[PBE] Nb₂WRuO₈ [Cmm2], biaxially strained by +2% in the (001) plane, cell otherwise fixed: mean NN distance = 2.025 Å, minimum first-shell coordination distance d_min of Ru = 2.039 Å, maximum first-shell Ru–neighbour separation r_max = 2.104 Å
[PBE] KMoAsCl₂ [P-6m2]: net magnetic moment μ = 0.24 μB per atom
[PBE] Hf2GeSiO8 [I-4]: calculated smallest direct gap = 4.553 eV
[Stillinger-Weber (force field)] CdZn₂SeTe₂ [Cm], under biaxial strain of +1.2% in the (010) plane: strain energy per atom = 2.400 meV atom⁻¹, average in-plane normal stress (+ tensile, − compressive) = 1.126 GPa
[PBE] MnZnS₂ [P-3m1], cell parameters taken from MnZnSe₂: net magnetic moment μ = 1.25 μB per atom
[GFN1-xTB (tight binding)] SnGe [Pmma], +1.6% uniaxial strain along [100], other dimensions held: strain energy per atom = 2.125 meV atom⁻¹, uniaxial stress (+ tensile, − compressive) = 1.329 GPa
[vdW-DF-C09] Ag₂CuSn [P3m1], external pressure of 5 GPa: calculated band-gap energy = 0.00 eV
[PBEsol] Sc₄InN₅ [R-3m], under biaxial strain of +2% in the (0001) plane: effective mass of electrons = 0.38 m_e
[MACE-MPA-0 (machine-learned potential)] Ba₂SrTi₃O₉ [P4mm], under biaxial strain of +1.5% in the (100) plane: strain energy per atom = 3.241 meV atom⁻¹, average in-plane normal stress (+ tensile, − compressive) = 2.519 GPa
[PBEsol] Mg5Co9P7 [P-6], +1% uniaxial strain along [0001]: cell volume per atom = 12.2 Å3/atom
[HSE06] YScBN₃ [Imm2]: calculated band-gap energy = 1.79 eV
[PBEsol] MnRh₂O₄ [Fd-3m]: largest single-site spin moment (m_max) = 3.694 μ_B
[PBEsol] LaCo3B4O12 [R32]: cell volume per atom = 9.2 Å3/atom
[r²SCAN] HfMoSi₂C₄ [P3m1], under biaxial strain of -3% in the (0001) plane: cell volume per atom = 11.8 Å3/atom
[LDA] SnTiSe4, sheet, on the lattice of SnGeSe4: vacuum work function = 5.81 eV
[r²SCAN] Li8PbO6 [R-3], at 2.5 GPa: effective mass of electrons = 0.79 m_e